{"formula": "tetragonal (P42/nmc) ZrO2 with K on 6.25% of the cation sites and compensating vacancies on 4.69% of the O sites", "case": "stress-free, one quasi-random Zr30K2O61 cell", "xc": "HSE06 on r2SCAN+rVV10 geometries", "remark": "the same calculation in r2SCAN+rVV10 missed its lab check; a more distorted form of the stress-free polar phase is lower; the tetragonal cell is distorted, and is tetragonal only on average; nearer to cubic than to tetragonal", "energy relative to the polar o-phase (Pca2_1) [meV per formula unit]": -64.4}
{"formula": "antipolar orthorhombic (Pbca) Hf0.5Zr0.5O2 with S on 6.25% of the anion sites", "case": "stress-free, one quasi-random Hf16Zr16O60S4 cell", "xc": "r2SCAN", "remark": "not checked against measurements", "energy relative to the polar o-phase (Pca2_1) [meV per formula unit]": -13.8}
{"formula": "antipolar Pbca phase of Hf₀.₇₅Zr₀.₂₅O₂ with 3.12% Ge substitution on the cation sublattice", "case": "stress-free, one quasi-random Hf23Zr8GeO64 cell", "xc": "PBEsol", "remark": "not checked against measurements", "energy relative to the polar o-phase (Pca2_1) [meV per formula unit]": -4.7}
{"formula": "monoclinic (P21/c) Hf0.75Zr0.25O2 with Al on 12.5% of the cation sites and compensating vacancies on 3.12% of the O sites", "case": "stress-free, one quasi-random Hf21Zr7Al4O62 cell", "xc": "LDA", "remark": "not checked against measurements", "energy relative to the polar o-phase (Pca2_1) [meV per formula unit]": -51.3}
{"formula": "Y-P co-doped m-HfO₂ (P21/c), 6.25 cat% Y and 6.25 cat% P", "case": "stress-free, one quasi-random Hf28Y2P2O64 cell", "xc": "r2SCAN+rVV10", "remark": "not checked against measurements", "energy relative to the polar o-phase (Pca2_1) [meV per formula unit]": -46.4}
{"formula": "antipolar orthorhombic (Pbca) Hf0.5Zr0.5O2 with Se on 3.12% of the anion sites", "case": "stress-free, one quasi-random Hf16Zr16O62Se2 cell", "xc": "LDA", "remark": "not checked against measurements", "energy relative to the polar o-phase (Pca2_1) [meV per formula unit]": -18.8}
{"formula": "tetragonal (P42/nmc) HfO2 with Sc on 9.38% of the cation sites and P on 9.38% of the cation sites", "case": "stress-free, one quasi-random Hf26Sc3P3O64 cell", "xc": "HSE06 on r2SCAN+rVV10 geometries", "remark": "the same calculation in r2SCAN+rVV10 missed its lab check; the tetragonal cell is distorted, and is tetragonal only on average", "energy relative to the polar o-phase (Pca2_1) [meV per formula unit]": -125.8}
{"formula": "tetragonal (P42/nmc) ZrO2 with La on 6.25% of the cation sites, compensating vacancies on 1.56% of the O sites and uncompensated vacancies on 3.12% of the O sites", "case": "stress-free, one quasi-random Zr30La2O61 cell", "xc": "r2SCAN+rVV10", "remark": "this method missed its lab check", "energy relative to the polar o-phase (Pca2_1) [meV per formula unit]": -14.1}
{"formula": "La/F co-doped Hf₀.₅Zr₀.₅O₂ (antipolar o-phase, Pbca, 3.12% La on cation sites, 1.56% F on anion sites)", "case": "stress-free, one quasi-random Zr16Hf15LaO63F cell", "xc": "r2SCAN+rVV10", "remark": "not checked against measurements", "energy relative to the polar o-phase (Pca2_1) [meV per formula unit]": -15.6}
{"formula": "antipolar orthorhombic (Pbca) ZrO₂ co-doped with 6.25 cat.% Y and 6.25 cat.% V", "case": "stress-free, one quasi-random Zr28Y2V2O64 cell", "xc": "LDA", "remark": "not checked against measurements", "energy relative to the polar o-phase (Pca2_1) [meV per formula unit]": -3.1}
{"formula": "Ba-Ta co-doped m-Hf₀.₅Zr₀.₅O₂ (P21/c), 3.12 cat% Ba and 6.25 cat% Ta", "case": "stress-free, one quasi-random Zr15Hf14Ta2BaO64 cell", "xc": "HSE06 on r2SCAN+rVV10 geometries", "remark": "not checked against measurements", "energy relative to the polar o-phase (Pca2_1) [meV per formula unit]": -56.0}
{"formula": "antipolar orthorhombic (Pbca) HfO₂ co-doped with 3.12 cat.% Sr and 6.25 cat.% Ta", "case": "stress-free, one quasi-random Hf29Ta2SrO64 cell", "xc": "r2SCAN", "remark": "not checked against measurements", "energy relative to the polar o-phase (Pca2_1) [meV per formula unit]": -15.9}
{"formula": "lanthanum and hydrogen co-doped monoclinic HfO₂ (P21/c) with cation-site and anion-site dopant fractions of 3.12% and 1.56% respectively", "case": "stress-free, one quasi-random Hf31LaO63H cell", "xc": "r2SCAN+rVV10", "remark": "not checked against measurements", "energy relative to the polar o-phase (Pca2_1) [meV per formula unit]": -29.8}
{"formula": "Zn/Mo co-doped tetragonal ZrO₂ (P42/nmc) with 3.12% Zn and 3.12% Mo on the cation sites", "case": "stress-free, one quasi-random Zr30ZnMoO64 cell", "xc": "LDA", "remark": "the same calculation in r2SCAN+rVV10 missed its lab check", "energy relative to the polar o-phase (Pca2_1) [meV per formula unit]": -4.1}
{"formula": "Sr/Mo co-doped tetragonal HfO₂ (P42/nmc) with 3.12% Sr and 3.12% Mo on the cation sites", "case": "stress-free, one quasi-random Hf30SrMoO64 cell", "xc": "PBEsol", "remark": "the same calculation in r2SCAN+rVV10 missed its lab check; the tetragonal cell is distorted, and is tetragonal only on average", "energy relative to the polar o-phase (Pca2_1) [meV per formula unit]": 37.0}
{"formula": "Sr/W co-doped tetragonal Hf₀.₅Zr₀.₅O₂ (P42/nmc) with 6.25% Sr and 6.25% W on the cation sites", "case": "stress-free, one quasi-random Hf14Zr14Sr2W2O64 cell", "xc": "PBEsol", "remark": "the same calculation in r2SCAN+rVV10 missed its lab check; the tetragonal cell is distorted, and is tetragonal only on average", "energy relative to the polar o-phase (Pca2_1) [meV per formula unit]": -3.6}
{"formula": "monoclinic-phase HfO₂ (P21/c) with 1.56% of anion sites occupied by N and 1.56% by F", "case": "stress-free, Hf32O62NF cell", "xc": "LDA", "remark": "not checked against measurements", "energy relative to the polar o-phase (Pca2_1) [meV per formula unit]": -52.8}
{"formula": "monoclinic Hf₀.₂₅Zr₀.₇₅O₂, space group P21/c, doped with magnesium (6.25% of cation sites) and containing 3.12% compensating oxygen vacancies", "case": "stress-free, one quasi-random Zr23Hf7Mg2O62 cell", "xc": "PBEsol", "remark": "not checked against measurements", "energy relative to the polar o-phase (Pca2_1) [meV per formula unit]": -53.7}
{"formula": "monoclinic (P21/c) ZrO2 with N on 1.56% of the anion sites and F on 1.56% of the anion sites", "case": "stress-free, Zr32O62NF cell", "xc": "r2SCAN+rVV10", "remark": "not checked against measurements", "energy relative to the polar o-phase (Pca2_1) [meV per formula unit]": -36.1}
{"formula": "La:HfO₂, monoclinic P21/c, with 12.5% of the cations replaced by La in a cluster of neighbouring sites and compensating vacancies on 3.12% of the O sites", "case": "stress-free, Hf28La4O62 cell", "xc": "PBEsol", "remark": "not checked against measurements; the polar phase is strongly distorted", "energy relative to the polar o-phase (Pca2_1) [meV per formula unit]": -17.7}
{"formula": "orthorhombic antipolar Hf₀.₂₅Zr₀.₇₅O₂ (space group No. 61, Pbca) containing aluminum on 12.5% of its cation sites and charge-balancing oxygen vacancies on 3.12% of its O sites", "case": "stress-free, one quasi-random Zr21Hf7Al4O62 cell", "xc": "r2SCAN+rVV10", "remark": "not checked against measurements; a more distorted form of the stress-free polar phase is lower", "energy relative to the polar o-phase (Pca2_1) [meV per formula unit]": 3.5}
{"formula": "charge-compensated Mg-doped Hf₀.₇₅Zr₀.₂₅O₂, space group Pbcn (No. 60), 6.25% cation-site doping, 3.12% of O sites vacant", "case": "stress-free, one quasi-random Hf23Zr7Mg2O62 cell", "xc": "r2SCAN", "remark": "not checked against measurements", "energy relative to the polar o-phase (Pca2_1) [meV per formula unit]": 60.1}
{"formula": "Sc/Cl co-doped ZrO₂ (antipolar o-phase, Pbca, 3.12% Sc on cation sites, 1.56% Cl on anion sites)", "case": "stress-free, one quasi-random Zr31ScO63Cl cell", "xc": "PBEsol", "remark": "not checked against measurements", "energy relative to the polar o-phase (Pca2_1) [meV per formula unit]": -12.2}
{"formula": "non-polar orthorhombic HfO₂ (space group Pbcn) co-doped with 3.12 cat.% Sr and 3.12 cat.% W", "case": "stress-free, one quasi-random Hf30SrWO64 cell", "xc": "r2SCAN+rVV10", "remark": "not checked against measurements", "energy relative to the polar o-phase (Pca2_1) [meV per formula unit]": 47.0}